DFT results

MACE-MPA-0 (machine-learned potential) run on trigonal LaSc3O6 (P3m1, no. 156) finished: lowest zone-center optical phonon frequency (negative if imaginary) = 81.05 cm^-1
EAM (force field) run on rhombohedral NiAgAl2 (R3m, no. 160) (remark: doubtful: it relaxed to a cell whose proportions differ from the given one's by over 8%; without LO-TO splitting) finished: highest phonon wavenumber at q = 0 (without LO–TO splitting) = 287 cm^-1
HSE06@PBE run on trigonal Zn2SeTe (P3m1, no. 156), -3.6% uniaxial strain along [0001] finished: theoretical E_gap = 1.47 eV; vs experiment: unstrained ZnSe0.5Te0.5 (alloy, F-43m): band gap = 2.3 eV
rev-vdW-DF2 run on hexagonal Ca3SeTe2 (P-6m2, no. 187) finished: bulk modulus B = 43 GPa